DFT results

Compound & Space group & System & Functional & Remark & Highest-frequency Γ mode without LO–TO splitting [1/cm] \\
\hline
Y-Ti-Pt-Pd compound YTiPtPd & F-43m, No. 216 & - & MACE-MPA-0 (machine-learned potential) & without LO-TO splitting & 176 \\
CoZnSn$_{2}$O$_{6}$ (cobalt zinc tin oxide) & R3, No. 146 & - & MACE-MPA-0 (machine-learned potential) & without LO-TO splitting & 564 \\
ZrSe$_{2}$Br$_{2}$ & C2/m, No. 12 & (001) plane strained biaxially by -3.6% & MACE-MPA-0+D3(BJ) (machine-learned potential) & doubtful: it relaxed to a cell whose proportions differ from the given one's by over 8%; without LO-TO splitting & 286 \\
Zr$_{4}$CN$_{3}$ & R-3m, No. 166 & sheared by +4.5% between the [0001] and [1-100] axes & PBEsol & without LO-TO splitting & 623 \\
CsCuAlF6 & C2 & - & r2SCAN & without LO-TO splitting & 624 \\
Nb-Cr compound Nb$_{5}$Cr & Cmmm, No. 65 & - & PET-OMat-S (machine-learned potential) & without LO-TO splitting & 244 \\
IrAlS (iridium aluminum sulfide) & Pmn2$_{1}$, No. 31 & - & SOGGA & without LO-TO splitting & 455 \\
TiAl3-type TaNi$_{3}$ & - & (001)-plane biaxial strain: -3.6%, cell clamped out of plane & BEEF-vdW & without LO-TO splitting & 288 \\
ordered Sn$_{0.25}$Si$_{0.25}$Ge$_{0.5}$ & C2/m, No. 12 & - & PET-OMAD-S (machine-learned potential) & without LO-TO splitting & 368 \\
BaNaAuF$_{6}$ (barium sodium gold fluoride) & C2, No. 5 & - & HSE03 & without LO-TO splitting & 641 \\
ordered Sn$_{0.25}$Si$_{0.75}$O$_{2}$ & P2/m, No. 10 & - & r2SCAN & without LO-TO splitting & 945 \\
CV2 & P-3m1 & +3.6% shear strain between [0001] and [1-100] & PBEsol & without LO-TO splitting & 711 \\